Calculated properties

Calculations on a Zn atom (bonded to 4 O; 2.69 Å from the defect) at an O vacancy holding one H (charge +1; as H on metal; the missing O was bonded to 5 Zn; nearest metals Zn at 1.9 Å, Zn at 2.3 Å, Zn at 2.3 Å, Zn at 2.4 Å and Zn at 2.7 Å) in amorphous gallium zinc oxide with an atomic Ga:Zn ratio of 1:5 with r²SCAN (remark: such values missed their lab check; a learned potential made the glass) yield a quadrupole coupling C_Q of ⁶⁷Zn of 37.0 MHz and a field-gradient asymmetry η of 0.38. With HSE06 on r²SCAN geometries, we obtain for a Zn atom (bonded to 4 O; 3.76 Å from the defect) at an O vacancy (charge 0; the missing O was bonded to 1 Ga and 3 Zn; nearest metals Zn at 1.4 Å, Ga at 1.7 Å, Zn at 2.5 Å, Zn at 2.7 Å and Zn at 2.8 Å) in amorphous gallium zinc oxide with an atomic Ga:Zn ratio of 1:2 (remark: such values missed their lab check; a learned potential made the glass) a quadrupole coupling C_Q of ⁶⁷Zn of 18.2 MHz.